Calculated properties

Within r2SCAN+U, the (1 0 0) surface plane of MnCr<sub>2</sub>O<sub>4</sub> [Fd-3m] (remark: may be polar) is found to have a surface energy σ of 2.0 J m⁻².
The (10-11) surface plane of CaCu5-type LaNi<sub>5</sub> [P6/mmm] was studied in r2SCAN, where its surface energy σ equals 1.9 J m⁻².
Within r2SCAN, the (1 0 1) surface plane of Hf<sub>5</sub>Te [C2/m] is found to have a surface energy σ of 1.4 J m⁻².
The (1 1 0) surface plane of ZnCN<sub>2</sub> [I-42d] was studied in r2SCAN, where its surface energy σ equals 0.4 J m⁻².
Within r2SCAN+rVV10, the (0 0 1) surface plane of La<sub>2</sub>BiN [P4/nmm] is found to have a surface energy σ of 0.5 J m⁻².
Within r2SCAN+rVV10, the (1 0 1) surface plane of MgCuAs [Pnma] is found to have a surface energy σ of 1.0 J m⁻².
The (0 1 0) surface plane of Ga<sub>5</sub>As<sub>3</sub>Te<sub>3</sub> [Cm] was studied in r2SCAN+rVV10, where its surface energy σ equals 0.6 J m⁻².
The (10-1) surface of Hf15WO32 [Cm] was studied in r2SCAN, where its surface energy σ equals 1.4 J m⁻².
Within r2SCAN, the (3 0 1) surface plane of BaAg<sub>5</sub>In [I-4m2] is found to have a surface energy σ of 0.7 J m⁻².
Within r2SCAN, the (2 1 1) surface plane of Y<sub>2</sub>Zr<sub>2</sub>O<sub>7</sub> [Fd-3m] is found to have a surface energy σ of 1.7 J m⁻².
The (1 1 1) surface plane of Li<sub>2</sub>PdBr<sub>4</sub> [Cmce] was studied in r2SCAN+rVV10, where its surface energy σ equals 0.3 J m⁻².
The (1 1 0) surface plane of ScHf<sub>2</sub>Sb [I-4] was studied in r2SCAN, where its surface energy σ equals 1.3 J m⁻².
Within r2SCAN, the (3 1 1) surface plane of C15 ScNi<sub>2</sub> (spin polarisation off) is found to have a surface energy σ of 2.1 J m⁻².
The (10-11) surface plane of Nb<sub>2</sub>Co<sub>3</sub>Ge [P6<sub>3</sub>/mmc] was studied in r2SCAN, where its surface energy σ equals 2.5 J m⁻².
Within r2SCAN, the (1 0 2) surface plane of BeZnGe<sub>2</sub>As<sub>4</sub> [I-4] is found to have a surface energy σ of 0.8 J m⁻².
Within r2SCAN, the (11-22) surface of Nb2ReMn3 [P63/mmc] is found to have a surface energy σ of 2.5 J m⁻².
Within r2SCAN, the (210) surface of Cd2SnGeN4 [Pmn21] is found to have a surface energy σ of 1.3 J m⁻².
The (10-10) surface plane of NiAs-type AlAs was studied in r2SCAN, where its surface energy σ equals 0.8 J m⁻².
Within r2SCAN+rVV10, the (1 1 0) surface plane of Na<sub>2</sub>Pb<sub>3</sub>Br<sub>8</sub> [C2/m] is found to have a surface energy σ of 0.2 J m⁻².
The (1 0 0) surface plane of BaNb<sub>2</sub>O<sub>6</sub> [Pbam] was studied in r2SCAN, where its surface energy σ equals 0.8 J m⁻².
The (1 1 0) surface plane of perovskite NdLuO<sub>3</sub> was studied in r2SCAN, where its surface energy σ equals 1.5 J m⁻².
Within r2SCAN, the (101) surface of Sc5Ge4 [Pnma] is found to have a surface energy σ of 1.3 J m⁻².
The (1 1 0) surface plane of SrAu<sub>2</sub>Bi<sub>4</sub> [P4<sub>2</sub>/mnm] was studied in r2SCAN+rVV10, where its surface energy σ equals 0.4 J m⁻².
The (1 2 0) surface plane of MgCdSeS [Pca2<sub>1</sub>] was studied in r2SCAN, where its surface energy σ equals 0.5 J m⁻².